Task: estimate the DFT-PBE result for BaCaZr$_2$O$_6$ (Cmmm) (remark: doubtful: it includes the strain energy of another functional's geometry).
Answer: E − E(P4/mmm, form 1) -17.46 meV/atom